DFT results

Crystal & Space group & System & Method & Remark & Surface energy per unit area [J/m2] \\
\hline
tetragonal HfBe8Sn7As16 (103) surface & I-4, no. 82 & - & r2SCAN & may be polar & 0.90 \\
tetragonal AgAl8 (301) surface & I4/mmm, no. 139 & - & r2SCAN & - & 0.87 \\
Cs2Th3Te6 & C2/m & (001) surface & PBEsol & - & 0.19 \\
cubic LiCu2 (100) surface & Fd-3m, no. 227 & - & r2SCAN & - & 1.25 \\
hexagonal HfTi3 (10-11) surface & P6/mmm, no. 191 & - & r²SCAN+rVV10 & - & 2.49 \\
rhombohedral AcGaN (0001) surface & R-3m, no. 166 & - & r2SCAN & - & 0.93 \\
orthorhombic Zr3TiN4 (201) surface & Cmmm, no. 65 & - & r2SCAN & - & 1.51 \\
cubic Cd4TeS3 (110) surface & P-43m, no. 215 & - & r2SCAN & - & 0.36 \\
tetragonal BiAl2S4 (100) surface & P4/nnc, no. 126 & - & r2SCAN & - & 0.28 \\
tetragonal germanium ditelluride (101) surface & I-42d, no. 122 & - & r²SCAN+rVV10 & - & 0.33 \\
orthorhombic ScWB4 (102) surface & Immm, no. 71 & - & r2SCAN & - & 2.27 \\
YIr2Si2 & I4/mmm & (105) surface & r2SCAN & - & 1.90 \\
NiTa2O6 & P42/mnm & (111) surface & r²SCAN+U & - & 1.36 \\
cubic Ni7GeSi16 (110) surface & Fm-3m, no. 225 & non-spin-polarized & r2SCAN & - & 0.96 \\
TlSbTe2 & R-3m & (10-17) surface & r²SCAN+rVV10 & - & 0.34 \\
monoclinic Ca3Al2As4 (001) surface & C2/c, no. 15 & - & r²SCAN+rVV10 & - & 0.83 \\
tetragonal V5SiC2 (101) surface & I4/mcm, no. 140 & - & r2SCAN & - & 3.21 \\
rhombohedral Zr3O (11-23) surface & R-3c, no. 167 & - & r2SCAN & - & 1.82 \\
hcp Sc & P63/mmc & (10-13) surface & r2SCAN & - & 1.39 \\
tetragonal Sr5O4 (100) surface & I4/m, no. 87 & - & r2SCAN & - & 0.53 \\
Sc3As2Se & Immm & (010) surface & r²SCAN+rVV10 & - & 0.84 \\
orthorhombic bismuth selenite (121) surface & Pnma, no. 62 & - & r2SCAN & - & 0.30 \\
orthorhombic strontium zinc oxide (101) surface & Pnma, no. 62 & - & r²SCAN+rVV10 & - & 1.11 \\
tetragonal Ti2ZnAl (102) surface & P4/mmm, no. 123 & - & PBEsol & - & 1.94 \\
monoclinic Na2SbBr5 (31-1) surface & C2, no. 5 & - & r²SCAN+rVV10 & - & 0.20 \\
TaBO4 & I41/amd & (101) surface & r2SCAN & - & 1.00 \\
monoclinic La5B2N6 (111) surface & C2/m, no. 12 & - & r2SCAN & - & 1.04 \\
K2Mn3F8 & C2/m & (100) surface & r²SCAN+U & - & 0.29 \\
cubic Zr2TcCo (110) surface & Fm-3m, no. 225 & - & r2SCAN & - & 2.24 \\
Co2ZnSi & P4/mmm & (103) surface & r2SCAN & - & 1.99 \\
rhombohedral Zr2BN (01-15) surface & R-3m, no. 166 & - & r2SCAN & - & 2.28 \\
TbAg4Cd & F-43m & (111) surface & r2SCAN & - & 1.07 \\